Simulation summary

formula; symmetry; functional; formation energy per atom [eV atom⁻¹]
hexagonal BaB2C6; P6/mmm; DFT-r2SCAN; -0.25